According to PBEsol ΔSCF on r2SCAN+rVV10 geometries, a C atom (in C12H31AlN3; bonded to 3 H and C; 1.6 Å above the adsorbate-free surface's top heavy atom; one of 3 alike) of reacted Al(NEt2)3 (turned into C12H31AlN3 (with H from the slab, on O)) on α-cristobalite SiO2(101) surface with 4.9 single silanol groups per nm² (coverage 0.61 × 10¹⁴ cm⁻²) (remark: not checked against measurements; other products may be lower) has a core-level C 1s binding-energy shift (relative to C bonded to 3 H and C in gaseous Al(NEt2)3) of -0.15 eV.
At the PBEsol ΔSCF on r2SCAN+rVV10 geometries level, a C atom (in C6H18N3Sn; bonded to 3 H and N; one of 6 alike) of the adsorbed product of the step O-H* + Sn(NMe2)4 → O-Sn(NMe2)3* + HNMe2 on hydroxylated monoclinic HfO2(-111) surface (2.3 terminal OH/nm², 2.3 bridging OH/nm²) (coverage 0.76 × 10¹⁴ cm⁻²) (remark: not checked against measurements; the product may have lower forms) shows a carbon 1s binding energy minus that of carbon bonded to 3 hydrogen atoms and one nitrogen atom in gaseous Sn(NMe2)4 of -0.63 eV.